Calculated properties

According to MACE-MPA-0 (machine-learned potential), a gold-on-iridium substitution (next to 4 Ir, 6 Ta and 2 W) in Ta3WIr4 [#47] (1-in-16 replacement) has a substitution energy of 1.26 eV. According to PBEsol, a silicon-on-tin substitution in Ba5In2Sn [#69] (1-in-4 replacement) has a substitution energy of 1.02 eV. At the PBEsol level, a bismuth-on-lead substitution in PbRu2TiO6 [#146] (1-in-4 replacement) shows a substitution energy of 0.17 eV. According to r²SCAN, a nickel-on-aluminum substitution in C38-type manganese aluminum germanide (1-in-8 replacement) has a substitution energy of 0.52 eV. According to PBEsol, a europium-on-barium substitution in SrSi2-type barium disilicide (1-in-8 replacement) has a substitution energy of -0.03 eV. According to PBEsol, a bromine-on-oxygen substitution in tausonite (strontium titanium oxide) (1-in-24 replacement) has a substitution energy of 5.66 eV. At the r²SCAN level, Al substituting for Si in TaCoSi [Pnma] (1 in 8) shows a substitution energy of 1.43 eV. At the SevenNet-l3i5 (machine-learned potential) level, a bismuth-on-arsenic substitution in La4Ge2As [#122] (1-in-4 replacement) shows a substitution energy of 1.05 eV.